First-principles data

monoclinic AcRbTe₂O₈ (C2/m, no. 12) was studied in r²SCAN, where its computed direct gap Eg^dir equals 2.77 eV and its computed Eg (with SOC) equals 2.56 eV.